We ran r2SCAN on a monoclinic Ta2WN5(101) slab (space group C2/m) and found that its specific surface energy is 1.25 J/m².